{"compound": "TiTaMoRu3", "space_group": "P3m1, trigonal", "method": "PET-MAD-S 1.6 (machine-learned potential)", "remark": "doubtful: the cell is unstable against strain in DFT", "elastic constant C44 [GPa]": 26.10, "Poisson's ratio (Hill average)": 0.419, "longitudinal speed of sound in a polycrystal [km/s]": 4.504, "transverse speed of sound in a polycrystal [km/s]": 1.677, "elastic Debye temperature [K]": 229.4}